Relaxed structures from a DFT study of W on In's site near the interface of amorphous HfO2 on amorphous In3GaZn2O8

They can include metastable forms and reference structures, such as a clean host or a free molecule. Learned potentials proposed many of the starting structures, and made any amorphous part.

A periodic cell (Ga10Hf40In29O160WZn20, charge +2, net moment 1 μB), relaxed in r2SCAN:
260
Lattice="11 0 0 0 11 0 0 0 26.6804" pbc="T T T"
O 8.154 1.684 0.14
O 4.36 5.694 0.317
In 1.736 9.18 0.274
O 4.349 0.102 0.61
Ga 0.844 4.098 0.736
O 3.479 8.217 0.705
W 9.716 1.851 0.95
O 10.531 5.42 0.929
Zn 4.907 1.881 1.126
O 0.344 7.826 1.188
O 7.553 9.978 1.296
O 7.008 5.248 1.404
Zn 6.853 7.302 1.449
O 8.786 7.382 1.617
In 9.661 9.4 1.748
O 0.502 2.571 1.842
O 0.801 10.236 1.885
O 1.923 5.006 2.008
In 4.734 9.524 1.969
In 3.664 6.468 2.082
In 8.871 5.276 2.316
Zn 7.24 0.451 2.449
O 9.429 0.536 2.383
In 1.789 0.985 2.449
Zn 5.91 4.078 2.426
Ga 0.722 6.433 2.396
O 3.496 2.182 2.545
O 6.332 2.217 2.573
O 9.157 3.166 2.673
O 5.36 7.626 2.74
O 3.108 10.392 3.153
O 2.12 7.292 3.267
Zn 3.042 3.844 3.407
O 4.62 5.024 3.45
O 5.771 10.634 3.511
O 10.504 5.879 3.669
In 1.518 9.161 3.754
Zn 4.324 0.872 3.904
O 10.236 9.129 3.852
Zn 7.766 2.521 3.968
In 10.958 3.535 4.035
O 7.881 5.598 4.215
O 0.659 1.367 4.284
In 9.943 0.143 4.56
In 5.734 6.579 4.662
In 9.209 7.379 4.655
O 7.974 0.674 4.808
O 7.256 8.085 4.827
O 1.826 3.978 4.852
In 6.61 9.913 5.342
O 3.494 1.376 5.513
O 9.71 3.621 5.637
O 7.012 3.093 5.664
O 3.822 6.925 5.671
O 1.809 9.233 5.79
Ga 8.029 4.669 5.875
In 1.543 1.221 6.279
In 2.594 5.306 6.291
O 4.726 9.723 6.337
O 6.291 5.517 6.362
O 10.68 0.068 6.513
O 9.862 7.966 6.524
Ga 3.346 8.471 6.555
Ga 4.24 0.42 6.939
In 7.61 1.445 6.937
Zn 5.465 3.583 6.904
Zn 0.3 9.168 7.012
O 7.491 10.376 7.168
O 5.56 1.575 7.419
O 8.811 5.34 7.426
O 3.804 4.247 7.534
O 0.961 5.565 7.477
In 10.543 3.997 7.689
O 2.699 0.299 7.896
O 0.836 2.295 7.941
Ga 9.122 7.081 7.929
O 9.061 2.329 8.065
Zn 6.336 6.074 8.184
O 2.838 8.09 8.283
In 10.289 0.586 8.575
O 7.507 7.584 8.716
O 6.325 4.086 8.791
O 0.477 9.775 8.862
Zn 1.443 6.737 9
In 7.016 9.701 9.083
O 10.384 7.039 9.276
Zn 5.413 1.322 9.45
Zn 2.099 1.967 9.392
In 2.617 9.8 9.534
In 4.308 4.465 9.598
O 4.965 10.388 9.564
O 7.284 1.194 9.69
O 9.04 10.038 9.719
In 7.997 3.357 9.762
O 10.02 4.247 9.796
O 5.265 6.431 9.832
O 3.973 2.443 9.886
O 2.633 5.66 10.235
Ga 10.49 8.806 10.264
O 10.419 1.214 10.522
O 2.3 0.464 10.74
O 1.314 8.032 10.704
Ga 9.781 5.916 10.778
In 6.998 7.079 11.007
In 3.751 7.202 11.114
O 1.641 2.971 11.196
O 7.986 5.266 11.159
O 6.641 9.11 11.156
In 8.518 0.566 11.258
O 9.15 7.669 11.334
In 10.591 3.042 11.603
O 3.536 9.169 11.581
Ga 5.144 10.134 11.558
O 8.478 2.694 11.769
Zn 0.755 0.389 11.851
In 3.558 1.925 11.939
O 4.059 4.091 12.069
In 2.023 4.802 12.109
O 10.79 9.701 12.078
O 5.433 0.896 12.216
O 10.857 5.247 12.171
O 5.393 6.779 12.543
In 1.337 8.358 12.789
Zn 8.04 4.224 12.898
O 8.063 10.701 13.048
In 9.125 8.799 13.112
O 10.812 1.511 13.155
O 2.594 6.609 13.177
Ga 4.984 5.113 13.255
O 2.607 0.996 13.571
O 5.202 9.86 13.67
O 6.39 4.098 13.795
O 10.709 7.513 13.875
O 1.226 3.938 13.954
Zn 5.869 8.056 13.993
O 7.72 7.702 14.079
Hf 6.365 0.419 14.215
Zn 3.379 10.369 14.335
O 9.193 4.601 14.404
Hf 10.97 5.599 14.371
Zn 9.78 0.718 14.675
Hf 1.182 2.041 14.683
O 2.235 8.775 14.684
O 4.313 5.3 14.993
O 5.199 1.928 15.091
Hf 3.15 6.998 15.342
O 8.086 0.432 15.405
O 0.484 10.95 15.389
Zn 8.285 6.716 15.575
O 10.431 2.43 15.658
O 4.905 7.984 15.686
Hf 5.811 3.9 15.761
O 1.494 5.927 15.819
O 2.466 2.368 16.225
O 5.863 10.756 16.177
O 10.005 5.959 16.253
O 3.121 10.707 16.299
O 7.478 2.808 16.378
Hf 9.251 3.863 16.409
O 6.939 5.455 16.388
Hf 1.363 9.742 16.663
Hf 4.341 1.195 16.835
O 7.661 7.951 17.063
Hf 5.836 8.942 17.208
Hf 7.801 0.921 17.318
O 2.522 7.824 17.304
O 4.646 3.419 17.351
O 10.815 8.29 17.388
O 0.158 4.117 17.578
Hf 0.656 6.418 17.631
O 9.499 10.675 17.68
Hf 2.039 3.314 17.904
O 9.263 2.082 18.225
O 8.639 4.653 18.204
O 5.941 1.271 18.295
Hf 7.071 6.011 18.353
O 5.318 7.378 18.425
Hf 9.059 8.8 18.355
O 4.522 9.904 18.546
O 7.251 10.039 18.55
O 1.301 10.668 18.49
O 3.366 1.873 18.678
O 2.202 5.182 18.715
O 0.899 2.147 19.139
Hf 10.498 0.564 19.225
Hf 3.613 8.153 19.329
Hf 5.235 2.977 19.406
Hf 10.069 3.684 19.394
O 6.01 4.787 19.389
O 10.702 5.89 19.492
O 8.341 7.176 19.493
O 1.511 7.731 19.763
Hf 2.506 0.664 20.092
O 10.021 9.448 20.054
Hf 5.957 10.73 20.06
O 6.826 2.333 20.467
Hf 1.56 5.779 20.618
O 3.657 6.583 20.632
O 4.513 1.025 20.736
O 9.794 1.951 20.681
O 8.727 4.501 20.709
O 2.753 9.708 20.755
O 5.156 9.062 20.924
O 0.634 0.185 21.017
O 0.475 4.012 21.036
O 4.284 3.645 21.116
Hf 9.346 6.348 21.099
Hf 0.754 9.066 21.204
O 7.385 10.665 21.453
O 2.289 1.894 21.76
Hf 7.544 3.398 21.9
O 0.147 6.988 21.899
Hf 0.271 2.158 22.053
Hf 4.443 5.459 22.147
O 8.107 7.634 22.088
O 6.466 5.111 22.367
O 2.318 5.597 22.51
Hf 4.14 2.134 22.622
Hf 3.993 9.097 22.58
Hf 8.289 9.525 22.689
O 2.033 8.545 22.852
O 10.302 9.414 22.918
O 8.942 5.396 23.032
O 4.281 0.03 23.148
O 6.23 2.246 23.214
O 8.961 2.556 23.212
O 4.881 7.284 23.211
O 4.117 4.027 23.609
O 0.374 0.794 23.711
Hf 7.284 6.528 23.723
O 0.479 3.298 23.802
Hf 1.39 6.823 23.791
O 7.219 8.615 24.205
O 8.626 10.893 24.425
Hf 9.744 4.234 24.462
Hf 7.527 1.746 24.618
O 3.199 1.871 24.601
Hf 10.681 10.214 24.75
O 3.966 9.128 24.792
O 0 5.839 24.923
O 5.819 5.788 25.007
O 2.862 6.264 25.029
Hf 4.025 0.077 25.23
Hf 1.149 1.931 25.208
O 7.936 3.644 25.201
O 0.596 8.358 25.244
O 6.182 0.276 25.339
O 8.454 6.345 25.43
Hf 3.85 4.273 25.566
Hf 4.546 7.319 25.556
O 1.926 10.857 25.672
Hf 7.345 9.719 25.952
O 10.526 3.15 26.212
O 9.391 9.134 26.202
O 2.141 3.496 26.279
Zn 6.732 4.626 26.301
Hf 10.082 7.082 26.305
O 10.696 0.721 26.392
O 5.273 3.141 26.417
O 6.061 8.29 26.628

A periodic cell (Ga10Hf40In29O160WZn20, charge +3), relaxed in r2SCAN:
260
Lattice="11 0 0 0 11 0 0 0 26.6804" pbc="T T T"
O 5.24 3.315 0.073
O 4.315 5.794 0.345
In 1.721 9.192 0.256
O 4.348 0.089 0.586
O 3.458 8.246 0.72
W 9.572 1.879 0.802
Ga 0.839 4.117 0.766
O 10.556 5.472 0.936
Zn 4.84 1.817 1.198
O 0.353 7.84 1.178
O 6.963 5.432 1.382
O 7.6 9.961 1.397
Zn 6.856 7.45 1.494
O 8.83 3.299 1.62
O 8.807 7.428 1.663
In 9.68 9.427 1.752
O 0.743 10.255 1.835
O 0.393 2.695 1.963
In 4.631 9.544 1.998
Zn 5.791 4.086 2.061
O 1.922 5.016 2.057
In 3.634 6.504 2.136
O 9.531 0.726 2.233
In 8.822 5.32 2.294
In 1.66 1.024 2.416
Ga 0.697 6.443 2.391
Zn 7.146 0.41 2.531
O 3.409 2.157 2.582
O 6.331 2.244 2.603
O 5.321 7.678 2.768
O 2.988 10.427 3.135
O 2.063 7.319 3.304
Zn 3.095 3.859 3.428
O 4.657 5.012 3.381
O 5.617 10.628 3.535
O 10.478 5.845 3.665
In 1.443 9.19 3.769
O 10.207 9.218 3.866
Zn 4.182 0.85 3.957
In 0.085 3.571 4.006
Zn 7.546 2.459 4.087
O 7.833 5.64 4.173
O 0.665 1.351 4.325
O 7.894 0.511 4.536
In 9.893 0.251 4.605
In 5.754 6.56 4.62
In 9.174 7.411 4.617
O 9.222 3.288 4.721
O 7.234 8.102 4.85
O 1.874 3.999 4.902
In 6.578 9.935 5.323
O 3.502 1.353 5.621
O 3.835 6.938 5.66
Ga 7.97 4.595 5.762
O 1.81 9.305 5.808
O 6.949 3.001 5.873
In 1.558 1.087 6.303
In 2.639 5.339 6.322
O 6.332 5.515 6.343
O 4.739 9.704 6.396
O 10.65 0.056 6.535
O 9.885 7.925 6.489
Ga 3.335 8.479 6.549
Ga 4.242 0.37 7.047
Zn 5.418 3.556 6.97
Zn 0.273 9.147 7.009
O 9.086 5.209 7.108
O 7.481 10.411 7.155
In 7.513 1.469 7.283
O 1.009 5.549 7.519
O 5.462 1.582 7.577
O 3.833 4.326 7.608
Ga 9.18 6.932 7.841
O 0.905 2.263 7.946
In 10.692 3.985 7.906
O 2.679 0.229 7.968
O 9.184 2.396 7.997
Zn 6.249 6.076 8.157
O 2.817 8.07 8.269
In 10.307 0.592 8.585
O 7.571 7.46 8.64
O 6.356 4.123 8.826
O 0.437 9.75 8.865
Zn 1.462 6.74 9.038
In 7.024 9.543 9.025
O 10.374 6.979 9.256
Zn 2.139 1.914 9.417
O 5.048 10.345 9.545
Zn 5.427 1.274 9.6
O 7.344 1.336 9.619
In 2.57 9.739 9.573
In 4.33 4.454 9.673
O 8.993 10.052 9.698
In 8.009 3.427 9.837
O 5.271 6.447 9.849
O 3.983 2.432 9.935
O 10.018 4.257 9.869
O 2.638 5.65 10.267
Ga 10.451 8.794 10.25
O 10.408 1.222 10.53
O 1.287 8.031 10.702
O 2.301 0.429 10.768
Ga 9.8 5.94 10.828
In 6.992 7.031 11.049
O 6.667 9.055 11.136
In 8.499 0.566 11.232
O 1.631 2.956 11.204
O 8.011 5.257 11.219
In 3.757 7.171 11.174
O 9.152 7.678 11.32
O 3.551 9.15 11.55
Ga 5.174 10.087 11.552
In 10.596 3.022 11.691
O 8.481 2.679 11.812
Zn 0.743 0.372 11.856
In 3.554 1.905 11.972
O 5.459 0.878 12.142
O 4.07 4.084 12.084
In 2.025 4.78 12.133
O 10.77 9.692 12.063
O 10.868 5.247 12.198
O 5.399 6.762 12.572
In 1.315 8.347 12.796
Zn 8.048 4.201 12.955
O 8.037 10.694 13.018
In 9.115 8.807 13.115
O 10.823 1.477 13.179
O 2.596 6.604 13.17
Ga 4.98 5.101 13.289
O 2.629 0.985 13.595
O 5.214 9.857 13.641
O 6.387 4.085 13.813
O 10.695 7.51 13.877
O 1.218 3.915 13.962
Zn 5.884 8.056 14.017
O 7.727 7.67 14.061
Hf 6.377 0.418 14.219
Zn 3.395 10.348 14.345
O 9.217 4.578 14.426
Hf 10.98 5.599 14.396
Zn 9.8 0.705 14.717
Hf 1.197 2.017 14.713
O 2.242 8.766 14.669
O 4.312 5.298 15.016
O 5.209 1.924 15.089
O 8.092 0.418 15.399
Hf 3.157 7.005 15.36
O 0.506 10.942 15.398
Zn 8.294 6.723 15.591
O 10.448 2.414 15.677
O 4.912 7.993 15.693
Hf 5.822 3.899 15.786
O 1.504 5.922 15.823
O 2.488 2.366 16.232
O 5.868 10.743 16.159
O 10.013 5.962 16.262
O 3.133 10.694 16.299
O 7.491 2.805 16.376
Hf 9.268 3.855 16.429
O 6.945 5.459 16.398
Hf 1.377 9.732 16.686
Hf 4.346 1.186 16.835
O 7.672 7.963 17.062
Hf 5.845 8.948 17.22
Hf 7.814 0.926 17.321
O 2.524 7.828 17.29
O 4.649 3.426 17.363
O 10.825 8.294 17.395
O 0.179 4.126 17.581
Hf 0.672 6.425 17.644
O 9.511 10.681 17.679
Hf 2.06 3.324 17.909
O 9.279 2.093 18.214
O 8.653 4.657 18.211
O 5.947 1.271 18.278
Hf 7.079 6.01 18.367
O 5.33 7.375 18.432
Hf 9.069 8.806 18.36
O 4.536 9.912 18.545
O 1.316 10.672 18.494
O 7.264 10.051 18.556
O 3.376 1.872 18.68
O 2.226 5.189 18.727
O 0.916 2.157 19.137
Hf 10.515 0.574 19.221
Hf 5.237 2.967 19.412
Hf 10.089 3.694 19.397
O 6.043 4.767 19.407
Hf 3.646 8.162 19.361
O 10.717 5.899 19.494
O 8.353 7.181 19.493
O 1.537 7.734 19.756
Hf 2.521 0.674 20.105
O 10.029 9.454 20.06
Hf 5.975 10.749 20.07
O 6.85 2.303 20.427
Hf 1.576 5.789 20.627
O 4.527 1.046 20.737
O 9.811 1.956 20.668
O 8.748 4.514 20.717
O 3.676 6.605 20.681
O 2.767 9.717 20.758
O 5.164 9.067 20.907
O 0.65 0.195 21.014
O 0.487 4.024 21.034
Hf 9.356 6.362 21.106
O 4.332 3.659 21.153
Hf 0.772 9.073 21.201
O 7.373 10.673 21.49
O 2.3 1.923 21.759
Hf 7.515 3.418 21.852
O 0.163 6.985 21.895
Hf 0.28 2.178 22.044
O 8.094 7.641 22.081
Hf 4.447 5.463 22.2
O 6.472 5.129 22.381
O 2.321 5.569 22.521
Hf 4.145 2.149 22.643
Hf 4.008 9.085 22.576
Hf 8.331 9.526 22.684
O 2.057 8.519 22.836
O 10.353 9.411 22.9
O 8.935 5.431 23.048
O 4.243 0.027 23.124
O 6.227 2.26 23.168
O 8.948 2.606 23.161
O 4.977 7.301 23.218
O 0.397 0.823 23.688
O 4.147 4.031 23.676
Hf 7.267 6.569 23.72
O 0.458 3.323 23.808
Hf 1.405 6.813 23.796
O 7.328 8.633 24.266
O 8.681 10.892 24.344
Hf 7.564 1.693 24.515
Hf 9.719 4.254 24.459
O 3.229 1.873 24.636
Hf 10.736 10.227 24.724
O 3.945 9.107 24.772
O 0.001 5.844 24.927
O 5.828 5.8 25.046
O 2.902 6.276 25.01
Hf 4.024 0.051 25.202
O 6.149 0.266 25.227
Hf 1.174 1.962 25.19
O 0.599 8.345 25.23
O 7.976 3.514 25.293
O 8.46 6.247 25.464
Hf 3.878 4.331 25.641
Hf 4.574 7.356 25.603
O 1.907 10.824 25.608
Hf 7.392 9.829 25.991
O 10.551 3.171 26.228
O 9.426 9.18 26.211
O 10.758 0.791 26.35
O 2.151 3.517 26.311
Zn 6.939 4.768 26.279
Hf 10.094 7.099 26.3
O 8.158 1.203 26.605
O 6.075 8.401 26.63

A periodic cell (Ga10Hf40In29O160WZn20, charge +1, net moment 2 μB), relaxed in r2SCAN:
260
Lattice="11 0 0 0 11 0 0 0 26.6804" pbc="T T T"
O 8.161 1.667 0.102
O 4.346 5.677 0.31
In 1.739 9.172 0.281
O 4.34 0.095 0.601
Ga 0.837 4.083 0.733
O 3.489 8.205 0.694
W 9.717 1.832 0.939
O 10.527 5.403 0.915
Zn 4.909 1.876 1.125
O 0.355 7.8 1.172
O 7.537 9.957 1.286
O 6.998 5.231 1.402
Zn 6.852 7.29 1.44
O 8.789 7.361 1.567
In 9.662 9.381 1.75
O 0.506 2.51 1.756
O 0.8 10.219 1.88
O 1.912 4.976 2.022
In 4.734 9.521 1.976
In 3.668 6.45 2.083
In 8.869 5.266 2.31
O 9.411 0.519 2.363
Ga 0.726 6.422 2.396
Zn 7.255 0.429 2.46
In 1.789 0.97 2.459
O 3.497 2.179 2.54
Zn 5.918 4.069 2.465
O 6.336 2.204 2.561
O 9.173 3.154 2.663
O 5.367 7.615 2.729
O 3.114 10.38 3.162
O 2.128 7.28 3.262
Zn 3.036 3.827 3.432
O 4.611 5.017 3.463
O 5.781 10.623 3.518
O 10.505 5.863 3.667
In 1.528 9.147 3.783
Zn 4.341 0.877 3.891
O 10.24 9.109 3.85
Zn 7.777 2.511 3.956
In 10.95 3.565 4.06
O 7.875 5.589 4.209
O 0.647 1.407 4.273
In 9.965 0.13 4.561
In 5.735 6.574 4.666
In 9.215 7.376 4.676
O 7.992 0.673 4.808
O 1.834 3.947 4.898
O 7.253 8.07 4.859
In 6.621 9.908 5.355
O 3.508 1.392 5.499
O 7.013 3.093 5.649
O 9.707 3.648 5.668
O 3.84 6.921 5.699
O 1.829 9.185 5.823
Ga 8.027 4.673 5.878
In 1.551 1.309 6.268
In 2.6 5.308 6.304
O 6.287 5.501 6.369
O 4.737 9.728 6.366
O 10.717 0.096 6.521
O 9.861 7.996 6.545
Ga 3.371 8.462 6.593
Ga 4.241 0.435 6.924
In 7.623 1.453 6.916
Zn 5.465 3.584 6.899
Zn 0.309 9.192 7.017
O 7.51 10.385 7.18
O 5.57 1.579 7.423
O 8.794 5.364 7.442
O 3.798 4.228 7.547
O 0.965 5.588 7.489
In 10.536 4.025 7.703
O 2.703 0.346 7.895
Ga 9.119 7.105 7.941
O 0.834 2.331 7.96
O 9.053 2.337 8.082
Zn 6.361 6.074 8.183
O 2.887 8.094 8.34
In 10.301 0.599 8.574
O 7.505 7.601 8.736
O 6.329 4.086 8.801
O 0.497 9.783 8.88
Zn 1.443 6.752 9.006
In 7.023 9.727 9.094
O 10.383 7.049 9.289
Zn 5.413 1.332 9.439
Zn 2.11 1.992 9.393
In 2.635 9.844 9.522
In 4.317 4.471 9.597
O 4.953 10.399 9.586
O 7.279 1.178 9.716
O 9.055 10.043 9.732
In 7.997 3.353 9.768
O 10.018 4.259 9.811
O 5.274 6.435 9.825
O 3.982 2.453 9.905
O 2.64 5.663 10.239
Ga 10.502 8.813 10.273
O 10.427 1.225 10.525
O 2.306 0.485 10.75
O 1.314 8.015 10.724
Ga 9.78 5.927 10.788
In 6.999 7.093 11.005
In 3.748 7.24 11.052
O 1.645 2.987 11.207
O 7.984 5.278 11.17
O 6.637 9.123 11.166
In 8.534 0.568 11.267
O 9.15 7.679 11.346
In 10.595 3.053 11.605
O 3.526 9.183 11.606
Ga 5.139 10.147 11.567
O 8.482 2.7 11.778
Zn 0.758 0.397 11.851
In 3.561 1.937 11.95
O 4.056 4.096 12.085
In 2.028 4.82 12.113
O 10.799 9.708 12.088
O 5.434 0.905 12.239
O 10.859 5.26 12.182
O 5.367 6.796 12.53
In 1.346 8.365 12.798
Zn 8.044 4.237 12.898
In 9.129 8.804 13.121
O 8.072 10.706 13.058
O 10.813 1.517 13.157
O 2.563 6.604 13.223
Ga 4.983 5.132 13.252
O 2.608 1.002 13.58
O 5.204 9.865 13.679
O 6.393 4.119 13.794
O 10.71 7.529 13.893
O 1.226 3.943 13.962
Zn 5.862 8.057 13.985
O 7.713 7.701 14.075
Hf 6.366 0.424 14.216
Zn 3.38 10.374 14.338
O 9.199 4.612 14.406
Hf 10.979 5.612 14.376
Zn 9.779 0.719 14.674
Hf 1.18 2.049 14.682
O 2.235 8.784 14.699
O 4.316 5.304 14.996
O 5.202 1.935 15.09
Hf 3.146 6.994 15.342
O 8.086 0.435 15.41
O 0.48 10.951 15.39
Zn 8.286 6.717 15.57
O 10.427 2.43 15.658
O 4.901 7.987 15.683
Hf 5.811 3.904 15.758
O 1.497 5.923 15.836
O 2.465 2.375 16.225
O 5.862 10.762 16.179
O 10.007 5.965 16.257
O 3.12 10.717 16.302
O 7.48 2.813 16.373
Hf 9.253 3.868 16.406
O 6.938 5.46 16.384
Hf 1.364 9.742 16.657
Hf 4.342 1.203 16.835
O 7.658 7.955 17.057
Hf 5.832 8.944 17.204
Hf 7.799 0.924 17.319
O 4.649 3.421 17.348
O 2.522 7.829 17.31
O 10.814 8.296 17.385
O 0.154 4.116 17.578
Hf 0.654 6.425 17.641
O 9.495 10.676 17.678
Hf 2.035 3.316 17.905
O 9.261 2.081 18.224
O 8.634 4.653 18.198
O 5.941 1.274 18.296
Hf 7.069 6.013 18.349
O 5.317 7.38 18.421
Hf 9.055 8.801 18.351
O 4.52 9.903 18.543
O 7.248 10.039 18.547
O 1.302 10.667 18.486
O 3.365 1.876 18.677
O 2.2 5.183 18.714
O 0.898 2.143 19.132
Hf 10.498 0.561 19.222
Hf 3.605 8.152 19.323
Hf 5.235 2.981 19.408
Hf 10.064 3.681 19.392
O 6.001 4.794 19.381
O 10.696 5.886 19.488
O 8.34 7.176 19.487
O 1.501 7.726 19.754
O 10.018 9.449 20.048
Hf 2.507 0.66 20.088
Hf 5.955 10.724 20.06
O 6.827 2.346 20.466
Hf 1.553 5.776 20.618
O 3.65 6.585 20.627
O 4.514 1.022 20.731
O 9.795 1.945 20.675
O 8.717 4.496 20.697
O 2.751 9.701 20.745
O 5.156 9.06 20.922
O 0.635 0.179 21.01
O 0.471 4.01 21.027
O 4.276 3.643 21.108
Hf 9.34 6.342 21.099
Hf 0.75 9.064 21.202
O 7.388 10.662 21.445
O 2.287 1.891 21.75
Hf 7.542 3.404 21.911
O 0.142 6.982 21.892
Hf 0.269 2.152 22.052
Hf 4.435 5.458 22.144
O 8.108 7.629 22.081
O 6.455 5.11 22.36
O 2.311 5.593 22.503
Hf 4.137 2.129 22.621
Hf 3.991 9.09 22.58
Hf 8.293 9.523 22.685
O 2.031 8.539 22.841
O 10.307 9.408 22.907
O 8.928 5.38 23.013
O 4.272 0.026 23.14
O 6.223 2.239 23.204
O 8.96 2.548 23.207
O 4.881 7.278 23.201
O 4.111 4.022 23.598
O 0.372 0.79 23.698
Hf 7.276 6.524 23.722
O 0.474 3.297 23.788
Hf 1.384 6.819 23.793
O 7.221 8.609 24.191
O 8.624 10.885 24.41
Hf 9.735 4.228 24.461
Hf 7.523 1.732 24.615
O 3.19 1.865 24.593
O 3.969 9.12 24.782
Hf 10.691 10.205 24.751
O 10.994 5.832 24.908
O 5.812 5.777 25.002
O 2.859 6.259 25.015
Hf 4.014 0.071 25.228
Hf 1.132 1.929 25.204
O 7.913 3.643 25.176
O 0.598 8.347 25.237
O 6.175 0.262 25.323
O 8.457 6.325 25.409
Hf 3.847 4.26 25.558
Hf 4.541 7.311 25.559
O 1.915 10.839 25.648
Hf 7.345 9.711 25.946
O 10.506 3.143 26.18
O 9.39 9.124 26.183
O 2.125 3.507 26.251
Zn 6.718 4.606 26.303
Hf 10.078 7.074 26.301
O 10.684 0.701 26.361
O 5.265 3.116 26.388
O 6.077 8.262 26.598
